Computed values

- isokite (CaMgPO4F), strained +1.12% in shear between [100] and [010]: vdW-DF-cx calculated smallest direct gap 5.867 eV
- orthorhombic CaCl2 in Pnnm: B3PW91 calculated smallest direct gap 7.389 eV [experiment: band gap 10.5 eV (single crystal, XPS and quantum yield)]
- rhombohedral SrZrN2 in R-3m, biaxially strained by +1.2% in the (0001) plane: r2SCAN0 calculated smallest direct gap 2.640 eV
- Lu2O2Te in P-3m1, on the lattice of Lu2O2Se: HSE06 hybrid DFT calculated smallest direct gap 1.514 eV
- rhombohedral ordered Mg0.2Zn0.8Se0.2Te0.8 in R3m, at a pressure of 1 GPa: HSE06 hybrid DFT calculated smallest direct gap 1.758 eV
- monoclinic Ni2GeO6 in C2/m, cell parameters taken from Pd2GeO6: HSE06 hybrid DFT calculated smallest direct gap 2.159 eV
- Cs4TlI4Cl in I4, +1.6% uniaxial strain along [100], other dimensions held: MGGAC calculated smallest direct gap 4.479 eV
- orthorhombic Y2InSbO7 in Ama2: DFT-LDA calculated smallest direct gap 2.782 eV [experiment: Y2InSbO7 (pyrochlore, Fd-3m): optical gap 2.62 eV]
- orthorhombic N2O in Pnma, at a pressure of 2 GPa: DD-RSH-CAM calculated smallest direct gap 10.90 eV
- monoclinic Sr2Sc2O5 in C2/m: HSE06 hybrid DFT calculated smallest direct gap 5.122 eV
- BeCdGeS3O in P1, +2% biaxial strain in the (010) plane, other dimensions held: HSE06 hybrid DFT calculated smallest direct gap 2.945 eV
- cubic ScB3N4 in P-43m: GW (G0W0 from PBEsol) calculated smallest direct gap 4.526 eV